Simulation summary

| Formula | Method | Remark | μ_net without 4f moments [μB per formula unit] | μ₀M (excl. 4f moments) [T] | Percentage spin polarisation at E_F without 4f moments |
|---|---|---|---|---|---|
| A-site-ordered perovskite Mn₄Cu₃SmO₁₂ | r2SCAN+U | 4f levels left out | 10.00 | 0.60 | 100 |